First-principles data

Cu3Te2 [P4mm] was studied in DFT (PBEsol), where its lattice parameter along the a axis equals 3.994 Å, its c equals 5.904 Å, its crystal density equals 7.862 g/cm3, its mean nearest-neighbor separation equals 2.603 Å, its shortest Cu–neighbor distance in the first coordination shell equals 2.583 Å and its maximum first-shell bond length around copper equals 2.829 Å.